Computed values

When Bi substituted at the Ta position in non-crystalline Ni₅₀Ta₅₀ (arithmetic mean over sites) is calculated with PBEsol on r2SCAN geometries (remark: not checked against measurements; a learned potential made the glass; only 2 sites gave a value; sites were chosen for an easy hop of the host's atom), the attractive interaction energy with a neighbouring Ta vacancy (negative if repulsive) is 1.01 eV.
When the second intermediate in the aqueous cleavage of the Si-O bond of Si(OH)3-OB(OH)3⁻ (a cluster model of borosilicate glass) by water (helped by NH3) (3 further explicit waters, etchant at 1 mol/L, associative path; at this point: adduct) is calculated with ωB97M-V/SMD//B3LYP-D4, the bond order (Wiberg) of the Si–O linkage to the departing fragment is 0.38, the IAO-derived charge of the silicon center is 1.86 e and the IAO partial charge of the leaving oxygen atom is -0.74 e.
We ran DFT (r2SCAN) on Be substituted at the Ni position in non-crystalline Ni₅₀Ta₅₀ (arithmetic mean over sites) (remark: not checked against measurements; a learned potential made the glass; only 2 sites gave a value) and found that its E_sub with μ_Be and μ_Ni set to the bulk elements is 0.09 eV.
When Al on Zn's site next to Li on Zn's site in InGaZnO4 (P2/m) (Ga and Zn ordered in rows, charge +1, spin 1/2, about C1 symmetry, nucleus: Ga with 4 O at 1.84 to 1.89 Å, 2.63 Å from the atom with the most spin) is calculated with DD-PBE0 on HSE06 geometries (remark: the isotropic part lacks core polarization), the gallium-69 contact hyperfine constant is -41.8 MHz and the b(⁶⁹Ga) (axial hf term, A∥ = a + 2b) is -0.65 MHz.
When the product-side complex along the gas-phase abstraction path from RhF₆ + GeH₃ to RhF₅ + GeH₃F (spin multiplicity 3) is calculated with ωB97X-D3(BJ), the Rh–F distance (bond broken in the reaction) is 2.06 Å, the MBO of the Rh–F bond that breaks in the reaction is 0.33, the Ge–F distance (bond formed in the reaction) is 1.84 Å and the Ge-F MBO (bond formed on reaction) is 0.59.
When a Zn atom (bonded to 4 O; 3.58 Å from the defect) at an O vacancy (charge 0; the missing O was bonded to 3 In and 1 Ga; nearest metals In at 1.9 Å, In at 2.1 Å, In at 2.3 Å, Ga at 2.9 Å and Zn at 3.3 Å) in amorphous In-Ga-Zn-O (In:Ga:Zn = 3:1:2) is calculated with DFT (r2SCAN) (remark: not checked against measurements; a learned potential made the glass; with the core hole its sign may differ), the initial-state ΔBE(Zn 1s) vs. the Zn mean in the defect-free film is 0.26 eV and the defect-induced initial-state shift in the Zn 1s binding energy of the same atom is -0.15 eV.
When a vanadium dopant on a Hf site in monoclinic hafnia (P2₁/c, monoclinic) (charge -1, spin 1, about C1 symmetry, nucleus: V with 7 O at 2.02 to 2.30 Å, part of the defect and with the most spin) is calculated with DD-PBE0 on HSE06 geometries (remark: transition-metal guests' couplings missed their lab check; the orbital term is left out, and may be large), the isotropic ⁵¹V hyperfine coupling constant is -141 MHz and the dipolar ⁵¹V hyperfine coupling T (A∥ = a_iso + 2T) is 22.3 MHz.
We ran HSE06-D3(BJ)//r2SCAN+rVV10 with a ωB97M-V cluster correction on the etch step (*C)3Si(OH) + H2O(g) → (*C)2Si(OH)2 + *CH (H2O breaking the Si-C back bond) on hydrogen-terminated 4H-SiC(0001) with one Si-H bond per top-layer Si atom (computational cell spanning 0.98 nm² in the surface plane) (remark: not checked against measurements; on the hexagonally stacked one of this polytype's two terraces) and found that its binding energy of the reactant to the surface (negative if bound) is -0.34 eV and its E_rxn (product minus isolated reactants) is 1.36 eV.
We ran hybrid DFT (HSE06) on an Ag dopant on an Al site in α-aluminum oxide (M_tot = 0 μ_B at q = +2, M_tot = 1 μ_B at q = +1) (remark: such values missed their lab check) and found that its luminescence band width at 0 K for capture of an electron by the defect with charge +2 is 0.71 eV.
We ran ωB97X-D3(BJ) on the exit-channel complex of the gas-phase SiCl₂(CH₃)₂ + Al(CH₃)₃ → SiCl(CH₃)₃ + Al(CH₃)₂Cl ligand exchange (total electron spin 0) and found that its ΔS with respect to the free reactants at 298 K and 1 bar is -163.4 J/(mol K), its r_Cl–Al (extra reactant–reactant bond) is 2.50 Å, its Mayer bond order of the extra chlorine–aluminum bond connecting the two reactant fragments is 0.38 and its net charge of the first reactant fragment from Hirshfeld population analysis is 0.03 e.
When the gas-phase protolysis TaH3Cp2 + CH3C(O)OH → TaH2(CH3C(O)O)Cp2 + H2 is calculated with ωB97M-V//ωB97X-D3(BJ), the quantum tunnelling correction factor at 100 °C from the Eckart model for the highest transition state is 1.2, the quantum tunnelling correction factor at 200 °C from the Eckart model for the highest transition state is 1.1, the quantum tunnelling correction factor at 300 °C from the Eckart model for the highest transition state is 1.1 and the quantum tunnelling correction factor at 400 °C from the Eckart model for the highest transition state is 1.1.
When the band of the O-H stretch of OH bonded to Hf (2 modes per cell) at the reacting site before the step O-Hf(NEtMe)(OH)2* + H2O → O-Hf(OH)3* + HNEtMe (earlier: Hf(NEtMe)4 binds at O-H and loses NEtMe as HNEtMe, then H2O replaces the grafted group's NEtMe with OH, releasing HNEtMe (twice)) on (101) surface of α-cristobalite SiO₂ with 4.9 Q³ silanols/nm² (cell covering 1.6 square nanometres) is calculated with DFT (PBEsol), the average length of the stretching bonds is 0.971 Å.
When a self-supporting film (orientation (010), thickness 0.8 nm) of Ru₂Si (Pnma, orthorhombic) (decomposed using atomic-sphere projections, conduction along [100] at 300 K, film of 4 atomic planes) is calculated with DFT (r2SCAN), the layer-resolved ballistic conductance fraction (layer 1 from the top, mixed Ru–Si plane) is 26.5 % and the layer-resolved ballistic conductance fraction (layer 2 from the top, mixed Ru–Si plane) is 23.5 %.
We ran DFT (r2SCAN) on a Ga atom (bonded to 4 O; to 5 O without the defect; 2.38 Å from the defect) at an O vacancy (charge 0; the missing O was bonded to 1 In, 1 Ga and 2 Zn; nearest metals Zn at 1.6 Å, Zn at 1.7 Å, In at 2.2 Å, Ga at 2.4 Å and Zn at 2.8 Å) in amorphous In-Ga-Zn oxide (In:Ga:Zn = 1:3:6) (remark: such values missed their lab check; a learned potential made the glass) and found that its ⁷¹Ga quadrupolar coupling constant C_Q is 33.0 MHz and its quadrupole asymmetry parameter η is 0.14.
When the reaction Si-C + H2S → Si-SH + H-C of one molecule with one Si-C bond in CH₂-bridged OSG (SiCOH) with CH₂ at 25% of the bridging sites (modeled as Si₃₂C₁₆O₄₈H₃₂) (for one representative 1.86 Å Si–C bond, attacked Si coordinated by 2 O and 2 C, leaving C by 2 H and 2 Si, at 107°, 110° and 115° to the breaking bond) is calculated with transition-state theory on r2SCAN+rVV10 (remark: not checked against measurements; the glass is a bond-switching model; no tunnelling or back reaction), the log10 of the pre-exponential factor in s⁻¹ at 900 °C, including the zero-point contribution is 11.7.
We ran DFT (r2SCAN) on cleavage through a sheet of S on N sites in the (10-10) plane of AlN (P63mc) (wurtzite structure, 1.62 S per nm² or 1 per 4 primitive cells of the plane, neutral cell, cut between atomic planes 1.79 Å apart, with Al and N outermost on both sides) (remark: not checked against measurements; may depend on the slab's thickness) and found that its relaxed ΔW_sep per S atom (bulk-to-surface E_seg, negative if embrittling) is -4.27 eV, its relaxed (W_sep − W_sep,pure)/W_sep,pure is -22.9 % and its energy per unit cross-sectional area to cleave into two relaxed surfaces is 3.74 J/m².
We ran B3LYP-D4/C-PCM on Int-1 of aqueous Si–O bond breaking in the SiO₂ model cluster Si(OSiH₃)(OH)₂–OH by H₃PO₄ plus H₃O⁺ (3 further explicit waters, etchant at 1 mol/L, its parts already together, associative path; at this point: adduct) and found that its Si–O_LG distance (LG: leaving group) is 1.659 Å.
When V_O + N near the Al₂O₃/In₀.₅Ga₀.₅As(001) interface with cation termination (0.1 Å into In₀.₅Ga₀.₅As from interface 1 (cation-terminated top (001) face of In₀.₅Ga₀.₅As, in contact with Al₂O₃)) is calculated with DFT (r2SCAN) (remark: one site in one model; shallow levels aren't counted; includes a wider rearrangement of the stack), the stable charge from the valence band maximum to the conduction band minimum of In₀.₅Ga₀.₅As is 1 e.
When interstitial H in amorphous In-Mg-O with an In/Mg atomic ratio of 5/1 (defect charge -1, H bridging In and Mg at 1.74 and 1.90 Å respectively, H to nearest O 2.34 Å) is calculated with DFT (r2SCAN) (remark: a learned potential made the glass; this method's wavenumbers just missed their lab check), the ω_max of H (harmonic) is 1935 cm-1 and the q_Bader(H) is -0.49 e.
When atomic H adsorbed on Ru(10-15) precovered with 1.8 chd per nm² (1.69 nm² cell, chd: 1,3-cyclohexadiene) is calculated with RPBE//rev-vdW-DF2 (remark: the same calculation in rev-vdW-DF2 missed its lab check on clean surfaces), the E_form (ref. H₂(g)) is -0.49 eV.
We ran r2SCAN+rVV10 on a 2-atom Re nanocluster on the CH₃-capped Si(111) surface, one CH₃ per top Si atom (minimum-energy surface-parallel geometry) and found that its shortest Re-Re bond length in the cluster is 2.05 Å, its closest contact with a surface H atom is 2.50 Å, its qB(cluster) is 0.02 e, its cluster-projected net spin moment, Hirshfeld scheme is 1.9 μ_B and its cluster–support adhesion energy, E_adh (gas-phase cluster fixed in the adsorbed geometry as reference, positive for binding) is 0.43 eV.
We ran r2SCAN-D4//ωB97X-D3(BJ) on the gas-phase reaction MoH2Cp2 + cyclo[NHSiH2NHSiH2] → MoH(cyclo[NSiH2NHSiH2])Cp2 + H2 (second reactant: a molecular model of a silazane ring of two Si; surface modeled: silicon nitride) (remark: not checked against measurements; a structure keeps a stray imaginary mode) and found that its enthalpy of activation at 298 K (singlet pathway, from separated reactants) is 212.2 kJ/mol.
We ran CCSD(T)//ωB97X-D3(BJ) on the ligand redistribution Nb(CH₃)₃Cl₂(g) + BH₃(g) → NbH(CH₃)₂Cl₂(g) + BH₂CH₃(g) (remark: not checked against measurements; part of the path wasn't followed, so the barrier may be higher; its basis overbinds saddles with such heavy atoms, so the barrier is probably too low) and found that its H(TS) − ΣH(isolated reactants) at 298 K for the singlet path is 19.5 kJ/mol.
When a Pt dopant on a Ge site in cristobalite-like germanium diselenide (I4̄2d, tetragonal) is calculated with hybrid DFT (HSE06) (remark: spin-orbit coupling matters here, and is left out; less sure for a partly filled d or f shell; the host's gap may be too narrow), the E(-/2-) - E_VBM is 1.72 eV and the E_CBM - E(-/2-) is 0.72 eV.
We ran DFT (r2SCAN) on a •N≡Ga3 dangling bond with an added F, near the interface of Al₂O₃ on GaN(0001) (at a depth of 1.2 Å in GaN, measured from interface 2 between its N face (0001̄) and Al₂O₃) (remark: one site in one model; the site was built around H, so may be tight; a lower structure may be missing; not checked against measurements) and found that its detachment energy of fluorine as a free atom, with the charge state staying at 0 is 2.76 eV and its binding energy with respect to free atomic fluorine (positive if favorable) for a Fermi level at the GaN valence band edge is 2.76 eV.
When interstitial Ni in gamma-InSe (R3m) is calculated with r2SCAN+rVV10 with HSE06 band edges (remark: a lower state may be missing; less sure for a partly filled d or f shell), the E(+/0) - E_VBM is 0.34 eV and the E_CBM - E(+/0) is 0.81 eV.
We ran DFT (r2SCAN) on a Si vacancy near the interface of HfO2 on Si(001) (1.6 Å into the Si from interface 2, the lower (001) face of Si against HfO2, at a site bonded to 4 Si) (remark: one site in one model; a nearby site is lower; a lower state of another sort isn't counted; the defect moves or rebonds away from this site; includes a wider rearrangement of the stack; not converged with the cell's size; a charge may be bound only by the small cell; the same calculation in HSE06 missed its lab check) and found that its effective U for charge state 0 is -0.78 eV.
We ran HISS on interstitial H near the interface of amorphous La2O3 on amorphous HfO2 (3.8 Å into the amorphous HfO2 from interface 1, bonded to 1 O at charge +1, bonded to 2 Hf + 2 La at charge -1) (remark: one site in one model; its depth differs with its charge; the same calculation in HSE06 missed its lab check) and found that its effective U for charge state 0 is -4.17 eV.
When SiHCl* → SiH* + Cl* on the Si/Ti-terminated C54-TiSi₂(131) surface (lattice parameters a < b < c) is calculated with optB88-vdW//rev-vdW-DF2 (remark: the same calculation in rev-vdW-DF2 missed its lab check; the saddle has no imaginary mode on a rigid slab), the activation energy (Ea) relative to the adsorbed reactant state is 0.00 eV.
When the aqueous cleavage of the Si-C bond of SiF₃-CH₂F (a cluster model of a low-k film, as made or after a plasma) by water (in neat water with 3 additional explicit waters, associative route) is calculated with ωB97M-V/C-PCM//B3LYP-D4 (remark: this method missed its lab check), the activation free energy at 25 °C (largest rise from the reactants or any earlier minimum) is 139.0 kJ/mol and the decadic logarithm of the Eyring–Polanyi rate per bond in s⁻¹ at 25 °C in neat water is -11.6.
When a bilayer of SnSSe (S-Sn-Se from the bottom) on SnSSe (Se-Sn-S from the bottom) in AcB CbA stacking (site order: bottom to top, uppercase = anion) is calculated with HSE06 on r2SCAN+rVV10 geometries (remark: not checked against measurements), the vacuum-aligned VBM (top-side vacuum, at fractional distance 0.08 from Γ to M) is -6.590 eV, the layer-resolved VBM weight (layer 1, numbered bottom to top) is 50 %, the layer-resolved VBM weight (layer 2, numbered bottom to top) is 50 %, the CBM energy at the M point referenced to the top-surface vacuum level is -5.062 eV, the wavefunction weight on layer 1 from the bottom at the conduction band edge Ec is 50 % and the wavefunction weight on layer 2 from the bottom at the conduction band edge Ec is 50 %.
When Fe on Zr's site in monoclinic ZrO2 (P21/c) (net spin 6 μB at charge +2 and 5 μB at charge +1) is calculated with HISS (remark: such values missed their lab check), the luminescence band width at 0 K for capture of an electron by the defect with charge +2 is 0.60 eV.